Computed values

formula; system; functional; remark; result
SiHCl3* → SiHCl2* + Cl* on CoSi2(111), Si-terminated, 3.6 CO nm⁻² precoverage; 1.12 nm² cell; rev-vdW-DF2; not checked against measurements; ΔrE for separately adsorbed species -0.40 eV
adsorbed Al(CH3)3 splitting into adsorbed Al(CH3)2 and adsorbed CH3 on the Al-terminated (100) facet of RuAl, precovered with 1.9 PF3 nm⁻²; 1.07 nm² cell; RPBE//rev-vdW-DF2; "this method puts whole depositions too far uphill; an adsorbed state may be short-lived"; ΔrE for separately adsorbed species 0.18 eV
dissociation step Mo(CO)5(ad) → Mo(CO)4(ad) + CO(ad) on β-Mo2N(001) with mixed Mo/N termination; -; RPBE//rev-vdW-DF2; "this method puts whole depositions too far uphill; a bond is so stretched that an adsorbate may be little more than its pieces; a ligand is bound by another atom than usual"; ΔrE for separately adsorbed species 0.35 eV
surface reaction HCO(a) → CH(a) + O(a) on the Si termination of HfSi(210) (unit cell axes b < c < a); -; RPBE//rev-vdW-DF2; not checked against measurements; ΔrE for separately adsorbed species -1.41 eV
reaction H2* → 2 H* on Al-terminated Al3Ta(110) precovered with 6.5 I per nm²; 1.4 nm² cell; RPBE//rev-vdW-DF2; "not checked against measurements; the surface itself rearranges; the layer rearranges into a lower form than its reference; the layer has a lower arrangement that the search missed"; ΔrE for separately adsorbed species 0.02 eV
amorphous SiO2 with 4.1 OH per nm²; "reaction O-H* + O-VCl3* → (O)2VCl2* + HCl (later ligand exchange; following O-H* + VCl4 → O-VCl3* + HCl; the grafted V is bonded to one O and one OH of the surface), 1.45 nm² cell"; r2SCAN+rVV10; "not checked against measurements; one patch of a glass that a learned potential made"; "reaction energy including product desorption 0.77 eV; ΔE_rxn (adsorbed products, before desorption) 0.43 eV; desorption energy of the gas-phase product 0.34 eV"
reaction Rh(cyclo[CCH2CH2CHCHCH2CH2CH])(EtCp)* → Rh(EtCp)* + cyclo[CCH2CH2CHCHCH2CH2CH]* on Rh(100); -; optB88-vdW//rev-vdW-DF2; "this method puts whole depositions too far uphill; an adsorbate's ring lies on the surface, and has nearly left its metal"; ΔrE for separately adsorbed species -0.15 eV
CF2C(O)CHC(CF3)O* → CF3C(O)CHC(CF)O* + F* on Al/Cu-terminated η2-CuAl(001) (axes b < c < a); -; r2SCAN+rVV10//rev-vdW-DF2; not checked against measurements; ΔrE for separately adsorbed species -1.74 eV
otherwise hydrogen-covered germanium (110) surface; "reaction GeCl2(g) → GeCl2* (addition to dangling bonds; the Ge atom bridges the two sites) at two bonded surface atoms (bare Ge and bare Ge), 1.36 nm² cell"; RPBE//r2SCAN+rVV10; not checked against measurements; reaction energy ΔE, separated reactants → product 0.02 eV
reaction Al(CH3CH(CH2)CH3)2(Cp)* → Al(CH3CH(CH2)CH3)2* + (Cp)* on Al-terminated D023-ZrAl3(110); -; optB88-vdW//rev-vdW-DF2; this method puts whole depositions too far uphill; ΔrE for separately adsorbed species -0.54 eV
dissociation of adsorbed Hf(NH)Cl2 into adsorbed Hf(NH)Cl and Cl on the Hf/N-terminated HfN(100) surface; -; rev-vdW-DF2; this method puts whole depositions too far uphill; ΔrE for separately adsorbed species -0.03 eV
reaction Ta((CH3)3CN)(N(CH3)2)(NH3)* → Ta((CH3)3CN)(N(CH3)2)(NH2)* + H* on N-terminated ε-TaN(10-11); -; r2SCAN+rVV10//rev-vdW-DF2; this method puts whole depositions too far uphill; ΔrE for separately adsorbed species -1.50 eV